DFT results

Compound; Symmetry; Functional; Heat of formation [eV per atom]
Zr5Ge2Sb; I4/mcm; DFT (r2SCAN); -0.86